Calculated properties

According to PET-OMat-S (machine-learned potential), BaSrZn<sub>2</sub>In<sub>2</sub> (P-3m1) has an elastic constant C44 of 12.78 GPa, a Poisson's ratio (Hill average) of 0.269, a longitudinal speed of sound in a polycrystal of 3.032 km/s, a transverse speed of sound in a polycrystal of 1.705 km/s and an elastic Debye temperature of 182.5 K.
At the HSE06 hybrid DFT level, Pt5AlSi (P4/mmm) shows a bulk modulus of 239 GPa.
According to HSE06 hybrid DFT, TiRh2NiB (P4/mmm) has a calculated band gap of 0.00 eV.
At the DFT (PBEsol) level, Ga<sub>3</sub>AlAs<sub>2</sub>Sb<sub>2</sub> (P3m1) (-3% equibiaxial strain in (11-20)) (remark: without LO-TO splitting) shows a highest zone-center phonon of 363 cm-1.